Formula	Symmetry	Case	Method	Remark	Result	experimental value
trigonal Al6As5P(10-10) surface	#157	12.1-Å-thick slab	r2SCAN+D3(BJ)-ATM	-	ionization energy 5.73 eV	-
MgCd2Te3	P3m1	(11-20) surface, 4.6 Å film	HSE06	-	ionization energy 6.09 eV	-
tetragonal Fe2PtPd(100) surface	#139	3.8-Å-thick slab	PBEsol	-	surface energy σ 2.23 J/m²	-
monoclinic ordered Na2Se0.5S2.5	#8	-	vdW-DF-cx	doubtful	harmonic average of the effective mass of holes over crystal directions 1.391 m_e	-
Ca2N	-	(11-20) film, about 9 Å thick, with Ba for the outermost Ca	PBEsol	-	electron work function 2.04 eV	-
monoclinic RuCo6(001) surface	#12	16.4-Å-thick slab	PBEsol	-	average nearest-neighbor distance 2.417 Å; distance between the top and bottom atomic planes of the slab 15.46 Å; minimum distance between any two atoms 2.374 Å	-
monoclinic As2Se3	#12	two-dimensional structure, layer number N = 1	HSE06	-	computed Eg 1.26 eV	bulk As2Se3 (amorphous): optical gap = 1.76 eV (Tauc plot)
rhombohedral ordered Mg0.5Zn0.5O(10-10) surface	#166	5.3-Å-thick slab	PBE	-	average nearest-neighbor distance 1.928 Å; distance between the top and bottom atomic planes of the slab 5.808 Å; minimum distance between any two atoms 1.769 Å	-
tetragonal CaSn3Se2S2	#123	-	PBE	-	B0 52 GPa	-
hexagonal InTe	#194	two-dimensional structure, 2-layer stack	PBE+D3(BJ)	-	conduction band minimum below the vacuum level 4.06 eV	-
In2SbBi	R3m	(11-20) surface, 4.8 Å film	PW91	-	computed smallest direct gap 1.264 eV	-
trigonal GeBrI	#156	two-dimensional structure, layer number N = 1	LDA	-	cleavage energy Ecl 0.16 J/m²	-
chalcopyrite CdGeAs2	I-42d	(110) surface, 16.8 Å film	LDA	-	surface energy σ 0.69 J/m²	-
trigonal CoIr2	#164	-	PBEsol	-	lattice parameter along the a axis 2.664 Å; c-axis lattice parameter 6.349 Å; density ρ 18.87 g/cm³; average nearest-neighbor distance 2.559 Å; minimum distance between any two atoms 2.559 Å	-
SnPt2Se6	C2/m	sheet, 2 layers	PBE	-	computed Eg 0.49 eV	-
rhombohedral Hf5Zr2N7	#166	-	PET-OMat-S (machine-learned potential)	-	elastic constant C44 166.4 GPa; ν_VRH 0.269	-
orthorhombic MnFeCo(100) surface	#42	4.1-Å-thick slab	PBEsol	doubtful	density of states within about 0.2 eV of the Fermi energy 1.384 states/eV per atom; spin polarization near the Fermi level -35.48 %; highest spin magnetic moment among all atomic sites 3.487 Bohr magnetons	-
trigonal MoSTe	#156	point defect V(Mo)^× (site 4 of 4), simulation box of 36 atoms	rev-vdW-DF2	-	average nearest-neighbor outward relaxation at the defect site -0.083 Å; maximum change in position of a host atom 0.109 Å	-
trigonal ordered In0.5Ga0.5N(11-20) surface	#156	8.4-Å-thick slab	vdW-DF2	-	ionization energy 5.65 eV	-
monoclinic NaLiAl2O4	#12	point defect Ba(Na), 1/4 substitution	PBE+D3(BJ)	doubtful	M_tot per cell 0.278 Bohr magnetons; highest spin magnetic moment among all atomic sites 0.037 Bohr magnetons	-
CdMgTe2	P3m1	-	PBEsol	-	computed largest energy gap near the Fermi level 1.143 eV; computed E_LUMO − E_HOMO 1.143 eV	-
trigonal VAsBr	#156	two-dimensional structure, layer number N = 1	LDA (VWN)	-	density of states within about 0.2 eV of the Fermi energy 1.088 states/eV per atom; spin polarization near the Fermi level 56.96 %; highest spin magnetic moment among all atomic sites 0.701 Bohr magnetons	-
Si3Ge3N8	Pm	-	SevenNet-l3i5 (machine-learned potential)	-	ΔH_mix relative to Si3N4 (P63/m) and Ge3N4 (P63/m) 22.02 meV per atom	-
SrAl2Si2	-	(11-20)-oriented film, ~8 Å thick, indexed on the ordered crystal's axes, outermost Sr replaced by Ca	PBEsol	-	average nearest-neighbor distance 2.591 Å; separation of the outermost nuclei along the surface normal 6.520 Å; minimum distance d_min from a substitution site to any atom in the rest of the slab 2.957 Å	-